Computed values

the reaction Ru(cyclo[C(CH2CH3)CCHCHCH])(dmpd)* → Ru(dmpd)* + cyclo[C(CH2CH3)CCHCHCH]* on Ru(10-15), dmpd: 2,4-dimethylpentadienyl by harmonic transition-state theory on RPBE//rev-vdW-DF2 => log₁₀ of the forward rate constant kf (s⁻¹) at 200 °C 8.3, log₁₀ of the forward rate constant kf (s⁻¹) at 300 °C 9.2, log₁₀ of the forward rate constant kf (s⁻¹) at 400 °C 9.9, log10 of the reverse rate constant in s⁻¹ at 300 °C, per site at unit coverages 5.9
bixbyite In₂O₃ in Ia3̄, substitutional fluorine on the oxygen site (FO), global-minimum configuration found for each charge state by HSE06 (remark: not checked against measurements) => change in defect formation energy at -1.5% volumetric strain under hydrostatic deformation, charge state +1, Fermi level at the VBM 34 meV, change in defect formation energy at +1.5% volumetric strain under hydrostatic deformation, charge state +1, Fermi level at the VBM -35 meV, formation energy shift for q = +1 at EF = EV under -2% in-plane biaxial strain on (001), energetically preferred orientation 63 meV, formation energy shift for q = +1 at EF = EV under +2% in-plane biaxial strain on (001), energetically preferred orientation -33 meV, E_form(ε = -1%) − E_form(ε = 0), uniaxial σ ∥ [110], q = +1, EF = EV, lowest-energy orientation 2 meV, E_form(ε = +1%) − E_form(ε = 0), uniaxial σ ∥ [110], q = +1, EF = EV, lowest-energy orientation -18 meV
single indium adatom on a suspended pristine graphene membrane, at the highest point of the minimum-energy path through the sheet by r2SCAN+rVV10 => normal distance to the central plane of the 2D layer 0.07 Å, net atomic charge of In from Bader analysis 1.40 e, Hirshfeld moment on In 0.02 μ_B, N↑ − N↓ 1 μ_B, minimum In–C distance 1.98 Å, E_def(sheet) 14.17 eV
Σ43 (335)[1-10] symmetric tilt grain boundary in rock-salt ZrN by RPBE (remark: not checked against measurements) => grain boundary energy 2.126 J/m^2
free pair of neutral nickel and cesium atoms, vs. Ecm, classical scattering on the repulsive part of V(r), lowest state found by scalar-relativistic CCSD(T) (remark: not checked against measurements; less sure, as one determinant describes the pair poorly) => MTCS at 100 eV 4.28 Å², MTCS at 300 eV 2.78 Å², MTCS at 1000 eV 1.57 Å², MTCS at 3000 eV 0.830 Å²
gas-phase dissociative ionization e⁻ + AlBr3(NHMe2) → AlBr3 + HNMe2⁺ + 2 e⁻ by PBE0-D3(BJ)//ωB97X-D3(BJ) (remark: not checked against measurements) => thermochemical threshold Eth(0 K) 9.87 eV
Ta(NtBu)(NEtMe)3 adsorbed on α-cristobalite SiO2(101) with 4.9 single silanols per nm², molecular adsorption, coverage 0.61 nm⁻² by HSE06-D3//r2SCAN+rVV10 (remark: the same calculation in r2SCAN+rVV10 missed its lab check) => adsorption energy (negative if bound) -1.23 eV
Mo in Im3̄m, step along [1-11] on the (110) surface, unreconstructed, monatomic step, from vicinal (6 5 1̄), terrace width 14.1 Å by LDA on rescaled PBEsol geometries (remark: the same calculation in r2SCAN+rVV10 missed its lab check) => formation energy per step-edge period 451 meV, step line energy 167.1 meV/Å
clean Ru(0001) compared with amorphous SiO₂ with an OH density of 4.1 nm⁻², initial uptake of triethylaluminium after the inhibitor aniline (100 Pa; a full layer wherever it stays), precursor pressure of 10 Pa by transition-state theory on rev-vdW-DF2//r2SCAN+rVV10 (no better than guessing on published processes) (remark: this method missed its lab check on sticking probabilities; first steps on ideal surfaces, not a film's selectivity; one patch of a glass that a learned potential made; the limits are for a further step that takes 1 s or no time; the slab has a lower form; this approach missed its lab check on selectivity; uptake on Ru(0001) is rough) => lower bound on the uptake rate on Ru(0001) relative to that on SiO₂ at 350 °C, as log10 -1.8, maximum log10 ratio of uptake rates, Ru(0001) over SiO₂, at 350 °C (upper bound) 0.1
reaction Ir(C2H4)2(Cp)* → Ir(cyclo[CCHCHCHCH])(C2H4)2* + H* on Al/Ir-terminated IrAl(110) by rev-vdW-DF2 (remark: this method missed its lab check) => intrinsic activation energy of the surface step, from the adsorbed reactant 0.09 eV, ETS − E(gas-phase reactant) -0.57 eV
the reaction AlH2I* → AlH2* + I* on Al/Ni-terminated NiAl(110) by harmonic transition-state theory on rev-vdW-DF2 (remark: this method missed its lab check on barriers) => log₁₀ of the forward rate constant kf (s⁻¹) at 200 °C 12.3, log₁₀ of the forward rate constant kf (s⁻¹) at 300 °C 12.4, log₁₀ of the forward rate constant kf (s⁻¹) at 400 °C 12.5, log10 of the reverse rate constant in s⁻¹ at 300 °C, per site at unit coverages 10.7, log10 of the reactive sticking probability at 300 °C 0.0
decomposition of adsorbed CNH₂ to adsorbed NH₂ and adsorbed atomic carbon on Al/Sc-terminated Al₃Sc(111) by harmonic transition-state theory on RPBE//rev-vdW-DF2 => log₁₀ of the forward rate constant kf (s⁻¹) at 200 °C 0.4, log₁₀ of the forward rate constant kf (s⁻¹) at 300 °C 2.7, log₁₀ of the forward rate constant kf (s⁻¹) at 400 °C 4.4
AlCl* dissociation to Al* and Cl* on the Co(0001) surface by optB88-vdW//rev-vdW-DF2 (remark: the same calculation in rev-vdW-DF2 missed its lab check) => intrinsic activation energy of the surface step, from the adsorbed reactant 0.72 eV, ETS − E(gas-phase reactant) -1.89 eV
hydroxylated monoclinic HfO2(-111), with 2.3 terminal OH and 2.3 bridging OH per nm², O atom (bonded to C) of intact adsorbed tricarbonyl(2,3-dimethylbutadiene)ruthenium, coverage 0.76 per nm² by r2SCAN ΔSCF on r2SCAN+rVV10 geometries (remark: not checked against measurements) => core-level O 1s binding-energy shift (relative to O bonded to C in gaseous Ru(dmbd)(CO)3) 0.15 eV, initial-state part of the O 1s shift (relative to O bonded to C in gaseous Ru(dmbd)(CO)3) 0.93 eV, final-state (screening) part of the O 1s shift (relative to O bonded to C in gaseous Ru(dmbd)(CO)3) -0.78 eV
ZrO₂:Si in the polar orthorhombic phase at 12.5% cation substitution, the dopants filling adjacent (100) cation planes in turn, stress-free Zr₂₈Si₄O₆₄ cell, monodomain, 1 = long axis, 3 = polarization direction with fluorite as the nonpolar reference by LDA (remark: not checked against measurements) => piezoelectric modulus d31 7.6 pm/V, piezoelectric modulus d32 -5.6 pm/V, piezoelectric modulus d15 2.8 pm/V, piezoelectric modulus d24 15.5 pm/V
surface decomposition of WO₂F* to WO₂* + F* on the Si termination of tetragonal-phase WSi₂(112) by RPBE//rev-vdW-DF2 (remark: this method puts whole depositions too far uphill; the surface itself rearranges) => reaction energy relative to isolated adsorbed species, without coadsorbate interactions -0.52 eV
gas-phase reaction Ru(C2H5)Cp(CO)2 → Ru(C2H5)Cp(CO) + CO by a collision-limit estimate on ωB97M-V//PBE0-D3(BJ) with Lindemann falloff (remark: not checked against measurements; the bound may be far too high) => lg(k_upper / s⁻¹) at 300 °C, 100 Pa of N₂ 5.5
bare CoSi2(111), ending in a Si-Co-Si trilayer, surface Co atom (bonded to 7 Si, and to W of the adsorbate; 0.2 Å below the adsorbate-free surface's top heavy atom) beside reacted WF6 (split into F5W (on Co and Si) and F (on Si)), coverage 0.91 per nm² by RPBE ΔSCF on r2SCAN+rVV10 geometries (remark: its lab check passed, but had no case like this; other products may be lower) => EB(Co 2p3/2) − EB(substrate Co 2p3/2) 0.69 eV
bare TiN(100) surface, reaction [C2H6N]* + Ru(chd)(CO)3 → [C2H6N]Ru(chd)(CO)2* + CO (Ru(chd)(CO)3 = tricarbonyl(1,3-cyclohexadiene)ruthenium) at a full inhibitor layer of bis(dimethylamino)dimethylsilane (bound by SiMe2(NMe2)2 → SiC4H12N* + C2H6N*; 1.1 per nm²), surface cell area 1.78 nm², p = 10 Pa by transition-state theory on optB88-vdW//r2SCAN+rVV10 (remark: not checked against measurements; a spectator ligand has slipped on or left its metal; from a constrained structure, not a true saddle; its electronic state is in doubt; the true top may be higher; with estimated vibrations) => kB T² d ln k/dT for the reaction from the adsorbed state at 250 °C 2.21 eV, log10 of the surface reaction rate constant relative to the adsorbed state, k in s⁻¹, T = 250 °C -8.2, log10 of the rate constant of the reverse reaction in s⁻¹ at 250 °C 3.3, log10 of the reactive sticking coefficient at 250 °C -19.9
AlEt2Cl adsorbed on hydroxylated α-Al2O3(0001), with 15.3 bridging OH per nm², molecular adsorption, coverage 0.73 nm⁻² by r2SCAN+rVV10 => shortest Al(adsorbate)-O(surface) bond length 1.90 Å, shortest H-bond distance r(H···Cl), surface O-H donor 2.15 Å, largest Al-Cl bond length change, adsorbed minus free molecule 0.110 Å, largest Al-C bond length change, adsorbed minus free molecule 0.039 Å
gas-phase reaction LaCp2(NMe2) → LaCp2 + NMe2 by ωB97M-V//PBE0-D3(BJ) (remark: not checked against measurements) => bond dissociation enthalpy, ΔH_298 345.4 kJ/mol, reaction Gibbs free energy at 298 K and 1 bar 295 kJ/mol, reaction Gibbs free energy at 500 K and 1 bar 259 kJ/mol, reaction Gibbs free energy at 700 K and 1 bar 224 kJ/mol
amorphous 2:1:1 indium-gallium-zinc oxide, In atom (bonded to 6 O at 2.10 to 2.40 Å), undefected host, quenched structure no. 4 by HSE06 on r2SCAN geometries (remark: such values missed their lab check, which had only other elements; a learned potential made the glass) => ¹¹⁵In C_Q -90 MHz
adlayer of atomic Ru on Ru/Si-terminated CsCl-type RuSi(110), A = 0.97 nm² by r2SCAN+rVV10//rev-vdW-DF2 (remark: not checked against measurements; may include the slab's own magnetism; the program warned about an electronic state) => adlayer formation energy per adsorbate at 16.5/nm², with bulk Ru as the reference state 0.72 eV
gaseous Ge(NH2)4, name: tetraaminogermane by PBE0-D3(BJ)//ωB97X-D3(BJ) (remark: not checked against measurements) => vertical ionisation energy (VIE) 8.78 eV, adiabatic ionization energy 8.32 eV
Ni₂Si in Pnma, substitutional boron on the silicon site (BSi) by r²SCAN (remark: not checked against measurements) => formation energy above that of the most favorable B site, at the Ni-rich extreme where the formation energy of a native defect falls to zero 0.00 eV, formation energy above that of the most favorable B site, at the Si-rich extreme where the formation energy of a native defect falls to zero 0.37 eV, formation energy above that of the most favorable B site, for chemical potentials at the middle of their allowed range 0.00 eV
(2×4) mixed-dimer phase of the bare InP(001) surface, reaction As4(g) → As4* (adsorption of a growth species), surface supercell of 2.77 nm² by HSE06-D3(BJ)//r2SCAN+rVV10 (remark: not checked against measurements) => Ead (< 0 for a bound adsorbate) -1.32 eV
Cu2O(100) with 5.6 bridging OH per nm² (a model of copper's native oxide) versus amorphous SiO2 with 4.1 OH per nm², initial uptake of HfCl4 after the inhibitor (dimethylamino)trimethylsilane (100 Pa; a layer with a one-molecule gap in each cell wherever it stays), precursor at 10 Pa by transition-state theory on r2SCAN+rVV10 (no better than guessing on published processes) (remark: this method missed its lab check on sticking probabilities; first steps on ideal surfaces, not a film's selectivity; one patch of a glass that a learned potential made; the slab has a lower form; this approach missed its lab check on selectivity; uptake on SiO2 may be too high) => log₁₀(r(oxidised Cu)/r(SiO₂)), T = 150 °C 1.5, log₁₀(r(oxidised Cu)/r(SiO₂)), T = 250 °C 2.0
an isolated pair of neutral Al and Sr atoms, lowest electronic state found, head-on collision, by centre-of-mass energy by scalar-relativistic LDA (remark: not checked against measurements) => minimum approach distance at an energy of 1 eV 2.239 Å, minimum approach distance at an energy of 3 eV 2.012 Å, minimum approach distance at an energy of 10 eV 1.657 Å, minimum approach distance at an energy of 30 eV 1.341 Å, minimum approach distance at an energy of 100 eV 1.016 Å, minimum approach distance at an energy of 300 eV 0.731 Å
chlorine-passivated silicon (001) 2×1 surface at −3.0% strain parallel to the surface, reaction H(g) + Cl* → HCl(g) (abstraction by a radical) at a surface Si atom, surface supercell of 2.22 nm² by HSE06-D3(BJ)//r2SCAN+rVV10 with a CCSD(T) cluster correction (remark: not checked against measurements) => ΔE_ads before reaction (negative if bound) -0.02 eV, reaction energy ΔE, separated reactants → separated products -0.38 eV, energy change from separated reactants to products still adsorbed on the surface -0.57 eV, desorption energy of the gas-phase product 0.19 eV
gaseous SnFCl3, name: trichlorofluorotin by ωB97X-D3(BJ) => charge on the Sn atom from Hirshfeld population analysis (HPA) 0.65 e, charge on the F atom from Hirshfeld population analysis (HPA) -0.27 e, Hirshfeld partial charge on each chlorine atom -0.13 e
Al₃Os₂ in I4/mmm, antisite disorder, long-range order parameter 0.00, where 1 is ordered and 0 random, begun with parallel moments, atoms at rest, averaged over directions, two spin channels in parallel by PBEsol + Kubo-Greenwood (remark: not checked against measurements; spin mixing could raise it; the lattice partly rebuilt itself on relaxing; a cell changed shape, which a film might not allow) => ρ0 280 μΩ·cm
amorphous 1:1:2 indium-gallium-zinc oxide, Ga atom (bonded to 4 O; 3.46 Å from the defect) at interstitial H (charge -1; as a hydroxyl; nearest metals In at 2.5 Å, In at 2.6 Å, Zn at 2.6 Å, Zn at 2.8 Å and In at 2.9 Å) by HSE06 on r2SCAN geometries (remark: such values missed their lab check; a learned potential made the glass; metals trap two of the electrons, and in HSE06 such forms are almost never as stable as charge +1) => ⁷¹Ga C_Q 13.9 MHz